Calculated properties

When HgTe (zincblende, F-43m) is measured, the bulk modulus is 43 GPa. According to DFT (PBEsol), wurtzite mercury telluride has a K0 of 42 GPa. At the DFT (PBEsol) level, theta-Al2O3 (space group C2/m) (-0.8% biaxial strain in the (001) plane) shows a maximum distance from O to its first-shell neighbors of 1.990 angstrom and a strain component in the direction normal to (001) of 0.457 %. According to PET-OMAD-S (machine-learned potential), Ga4SbN3 (space group P-43m) has a V/N of 15 Å³/atom. According to RPBE, tetragonal ordered Sc0.75In0.25N (space group P4/mmm) has an E_f of -1.4 eV/atom. According to rev-vdW-DF2, CdI2-type hafnium diselenide (-1.5% biaxial strain in the (0001) plane) has a wavenumber of the lowest-lying optical phonon at the Brillouin zone centre (negative if imaginary) of 96.25 cm-1. According to DFT (PBEsol), fcc platinum has a density of states N(E) averaged over approximately EF ± 0.2 eV of 1.777 states/eV per atom and an average Fermi velocity of 4.329 10⁵ m/s. According to rVV10, orthorhombic gallium nitride (space group Fmm2) (at 1.5 GPa) (remark: doubtful) has a unit-cell parameter b of 6.040 angstrom. At the PET-OMat-S (machine-learned potential) level, orthorhombic RuIrCo (space group Imm2) (-2.4% uniaxial strain along [001]) shows a ΔE vs. the undeformed cell of 10.85 meV per atom and a uniaxial stress (tension positive) of -11.70 GPa. At the PET-OMat-S (machine-learned potential) level, cubic RuNiSi (space group F-43m) shows a V/N of 14 Å³/atom. At the BLYP level, tetragonal Ba2HfMnO6 (space group P4/mmm) (remark: not the ground state) shows a net spin moment of 0.3 μ_B/atom. According to PBE+D3(BJ), SnCdTe2 (space group P-6m2) has an E_f of -0.1 eV/atom. According to DFT (PBEsol), HgZn4S5 (space group R3m) (+3.6% shear strain between [0001] and [11-20]) has a hole conductivity effective mass (directional harmonic mean) of 0.439 mₑ, a ΔE vs. the undeformed cell of 2.098 meV per atom and a shear component of the stress tensor of 0.918 GPa.